First-principles data

| Crystal | System | Functional | Remark | Result |
|---|---|---|---|---|
| fluorinated bixbyite In2O3(111), with 10.1 F per nm² | etch step *InF4 + *O + HF(g) + HF(g) → *InF4-F + *O-H + HF(g) (HF splitting its H-F bond over InF4 and O, with a second HF as the proton's relay), 1.78 nm² cell | rev-vdW-DF2//r2SCAN+rVV10 | not checked against measurements; a barrierless path may exist; a higher saddle may lie on the way; the saddle covers only a later part of the step; the saddle covers only part of the step; the saddle may be that of another motion; the surface has many forms, and lower ones may exist | reverse barrier from the adsorbed products 0.36 eV |
| an N dangling bond (backed by three Si) near the interface of Si3N4 on Si(111) | 5.2 Å into the amorphous Si3N4 from interface 1, total charge 0, reaction: N• + H2 → N-H + H | LC-ωPBE | one path at one site in one model; not checked against measurements | ETS − EFS 0.56 eV |
| oxygen atom at a regular site near the amorphous SiO2/amorphous InGaZnO4 interface, structural model 2 | 0.5 Å into the amorphous SiO2 from interface 2, total charge +1, reaction: O-H → H on another O, sought towards the channel's middle | DFT-HSE06 | one path at one site in one model; not checked against measurements | ETS − EFS 0.11 eV |
| a Si dangling bond (backed by three O) near the interface of SiO2 on Si(001) (model 2) | 2.6 Å into the amorphous SiO2 from interface 1, total charge 0, reaction: Si-H → bare Si + H on a nearby anion | RPBE | one path at one site in one model; the products have a lower arrangement; the same calculation in HSE06 missed its lab check | ETS − EFS 0.81 eV; energy difference between final and initial states, E_f − Ei 2.53 eV |
| α-cristobalite SiO2(101) with 4.9 single silanols per nm² | etch step (*O)Si(OH)3 + H2O(g) + H2O(g) → *OH + H2O(g) + Si(OH)4(g) (H2O breaking the last Si-O back bond, with a second H2O as the proton's relay; once the site has reacted with 2 H2O), 1.63 nm² cell | ωB97M-V//r2SCAN+rVV10 with a CCSD(T) cluster correction | r2SCAN+rVV10 missed its lab check on barriers; a higher saddle may lie on the way; the saddle covers only a later part of the step; the saddle covers only part of the step | reverse barrier from the adsorbed products 2.28 eV |
| Si(100)-(2×1), with one Br on each dimer atom | etch step (*Si)2(*SiBr)SiBr + HBr(g) → (*Si)(*SiBr)SiBr2 + *SiH (HBr breaking the Si-Si back bond), 1.18 nm² cell | r2SCAN+rVV10 | this method missed its lab check on barriers; a higher saddle may lie on the way; other bonds change too; the product probably lies well above its usual form | Eb,rev 0.89 eV |
| regular O atom near the a-Al2O3/a-InGaZn4O7 interface | 2.1 Å into the amorphous Al2O3 from interface 2, total charge +1, reaction: O-H → H on another O, sought towards the channel's middle | DFT-HSE06 | one path at one site in one model; the products have a lower arrangement; not checked against measurements | ETS − EFS 0.75 eV; energy difference between final and initial states, E_f − Ei -0.58 eV |
| GaN(0001) surface with 3/4 ML OH and 1/4 ML H2O atop the surface Ga atoms | etch step *Ga + *OH + HCl(g) → *Ga-Cl + H2O(g) (HCl turning OH into H2O), 1.05 nm² surface cell | ωB97M-V//r2SCAN+rVV10 | not checked against measurements; a higher saddle may lie on the way; other bonds change too; the polar slab has an unscreened field; the saddle covers only a later part of the step; the saddle covers only part of the step; the saddle may be that of another motion; the surface is metastable, as it has a lower form | reverse barrier from the adsorbed products 0.20 eV |
| N dangling bond (backed by two Si and one Ga) near the interface of Si3N4 on the polar faces of GaN | 1.5 Å into the amorphous Si3N4 from interface 1, the Ga face, (0001), of GaN against Si3N4, total charge 0, reaction: N• + H2 → N-H + H | r2SCAN+rVV10 | one path at one site in one model; the released atom ends up bonded, not free; not checked against measurements | ETS − EFS 1.84 eV |
| regular O atom near the a-Al2O3/a-In3GaZn2O8 interface | 4.2 Å into the amorphous In3GaZn2O8 from interface 2, total charge +1, reaction: O-H → H on another O, sought towards the channel's middle | DFT-r2SCAN | one path at one site in one model; the products have a lower arrangement; not checked against measurements | ETS − EFS 0.43 eV; energy difference between final and initial states, E_f − Ei -0.22 eV |
| OH-terminated amorphous Ta2O5 (4.7 OH nm⁻²) | etch step *Ta + *OH + HF(g) → *Ta-F + H2O(g) (HF turning OH into H2O), at a site with one Ta that starts bonded to O at 1.88, O at 1.93, O at 1.98, O at 2.01, O at 2.02 and O at 2.14 Å, 1.27 nm² cell | RPBE//r2SCAN+rVV10 | not checked against measurements; a higher saddle may lie on the way; one patch of a glass that a learned potential made; the saddle covers only a later part of the step; the saddle covers only part of the step; the surface is metastable, as it has a lower form | reverse barrier from the adsorbed products 0.24 eV |
| missing O atom near the interface of amorphous Al2O3 with amorphous InGaZnO4 | 0.4 Å into the amorphous Al2O3 from interface 2, total charge 0, reaction: the O vacancy + H2 → 2 H on its cations | DFT-r2SCAN | one path at one site in one model; the H2 is bound to the site; not checked against measurements | ETS − EFS 0.99 eV |
| missing O atom near the interface of amorphous HfO2 with amorphous Al2O3 | 0.9 Å into the amorphous Al2O3 from interface 1, total charge +2, reaction: H in the O vacancy + H on a nearby anion → the vacancy + H2 | DFT-HSE06 | one path at one site in one model; not checked against measurements | ETS − EFS 2.09 eV |
| Si dangling bond (two Si and one O back bonds) near the interface of HfO2 on Si(001) with a SiO2 interlayer | 0.6 Å into the Si from interface 1, the upper (001) face of Si against SiO2, total charge 0, reaction: Si-H + H2O → Si-OH + H2 | r2SCAN+rVV10 | one path at one site in one model; the products have a lower arrangement; not checked against measurements | ETS − EFS 1.40 eV; energy difference between final and initial states, E_f − Ei 1.84 eV |
| strained Si0.5Ge0.5(001)-(2×1):H, lattice-matched in plane to Si (−2.0%), with the reaction site excluded from the H coverage | reaction Ge2H6(g) → GeH3* + GeH3* (dissociative adsorption; GeH3 goes to the Si atom and GeH3 to the Ge atom) at the two atoms of one dimer (bare Si and bare Ge), 2.36 nm² surface cell | r2SCAN+rVV10 | this method missed its lab check on barriers; a lower path may exist; one random arrangement of the alloy; other bonds change too; the product isn't quite the equation's | energy barrier of the reverse step 1.18 eV |
| a Si dangling bond (backed by three O) near the interface of SiO2 on Si0.75Ge0.25(001) strained to Si | 3.6 Å into the amorphous SiO2 from interface 2, total charge 0, reaction: Si-Cl + H2O → Si-OH + HCl | r2SCAN+rVV10 | one path at one site in one model; not checked against measurements | ETS − EFS 1.30 eV |